Computed values

At the PBEsol on HSE06 geometries level, the Sn–Si complex (Sn_Si–Si_i) in diamond cubic Si (charge +1, spin 1/2, about Cs symmetry, nucleus: Si with 4 Si at 2.35 to 2.36 Å, 4.5 Å from the atom with the most spin, mean of 2 alike) (remark: this charge is never the stable one) shows a spin density integrated over the atom's Voronoi cell of 0.020 electrons.